DFT results

crystal & space group & functional & average volume per atom [A^3/atom] \\
\hline
Al$_{4}$Te$_{3}$O$_{3}$ & No. 8 & DFT-r2SCAN & 21.7 \\